Simulation summary

SCAN predicts that Zn<sub>4</sub>Mg<sub>2</sub>Se<sub>2</sub>S<sub>3</sub>Te (space group Cm) (remark: doubtful: it includes the strain energy of another functional's geometry) has an alloy formation enthalpy from the Cm parent compounds Mg<sub>2</sub>Zn<sub>4</sub>Se<sub>5</sub>Te and Mg<sub>2</sub>Zn<sub>4</sub>S<sub>5</sub>Te of -2.616 meV atom⁻¹.